Crystal, Space group, Case, Functional, Remark, N↑ − N↓ summed over all Hf atoms [electrons], N↑ − N↓ summed over all O atoms [electrons], N↑ − N↓ summed over all Zr atoms [electrons]
HfO2, Pca21, "Zr on Hf's site next to interstitial O, charge -1, spin 1/2, about C1 symmetry", HSE06, this charge is never the stable one; the electron may be partly the host's own, -0.03, 1.01, 0.02